Calculated properties

compound & space group & method & DD-r2SCANH minimum direct gap minus fundamental gap [eV] \\
\hline
B4 zinc(II) oxide & - & DD-r2SCANH with spin-orbit coupling & 0.00 \\
HgKI & P4/nmm, no. 129 & DD-r2SCANH with spin-orbit coupling & 0.05 \\
CsHgCO$_{3}$F & P$\bar{6}$, no. 174 & DD-r2SCANH with spin-orbit coupling & 1.17 \\
Tl$_{2}$TeO$_{3}$ (thallium tellurite) & Pmn2$_{1}$, no. 31 & DD-r2SCANH with spin-orbit coupling & 0.03 \\
Cr$_{2}$BaTlRbO$_{8}$ & R3m, no. 160 & DD-r2SCANH with spin-orbit coupling & 0.06 \\
ThNBr (thorium nitride bromide) & P4/nmm, no. 129 & DD-r2SCANH with spin-orbit coupling & 0.05 \\
YGeSbO$_{6}$ & P312, no. 149 & DD-r2SCANH with spin-orbit coupling & 0.25 \\
RhCoCu2O4 & P2/m, #10 & DD-r2SCANH with spin-orbit coupling & 0.12 \\
LuCl$_{3}$ (lutetium(III) chloride) & P6$_{3}$/m, no. 176 & DD-r2SCANH with spin-orbit coupling & 0.00 \\
NaBrCl$_{2}$ & R$\bar{3}$m, no. 166 & DD-r2SCANH with spin-orbit coupling & 0.16 \\
NaKAs$_{2}$H$_{4}$ & C2, no. 5 & DD-r2SCANH with spin-orbit coupling & 0.00 \\
γ-tellurium dioxide & - & DD-r2SCANH with spin-orbit coupling & 0.22 \\
AgYO$_{2}$ & R$\bar{3}$m, no. 166 & DD-r2SCANH with spin-orbit coupling & 0.53 \\
InBa$_{2}$SbSe$_{5}$ & Cmc2$_{1}$, no. 36 & DD-r2SCANH with spin-orbit coupling & 0.53 \\
SnKAs & P6$_{3}$mc, no. 186 & DD-r2SCANH with spin-orbit coupling & 0.00 \\
Ag3SbS3 & P21/c & DD-r2SCANH with spin-orbit coupling & 0.05 \\
Pb$_{2}$Cs$_{2}$O$_{3}$ & R$\bar{3}$m, no. 166 & DD-r2SCANH with spin-orbit coupling & 0.00 \\
AgC2O2 & C2/m & DD-r2SCANH with spin-orbit coupling & 0.40 \\
triclinic CsNaBe$_{2}$Cl$_{6}$ & P1 & DD-r2SCANH with spin-orbit coupling & 0.00 \\
SnCuLuS$_{3}$ & Cmcm, no. 63 & DD-r2SCANH with spin-orbit coupling & 0.62 \\
SbF$_{3}$ (antimony(III) fluoride) & C2, no. 5 & DD-r2SCANH with spin-orbit coupling & 0.11 \\
chalcopyrite AgAlS2 & I-42d & DD-r2SCANH with spin-orbit coupling & 0.00 \\
Rb2NbO3(OH) & P1 & DD-r2SCANH with spin-orbit coupling & 0.45 \\
CaCs$_{2}$H$_{4}$ & I4/mmm, no. 139 & DD-r2SCANH with spin-orbit coupling & 0.03 \\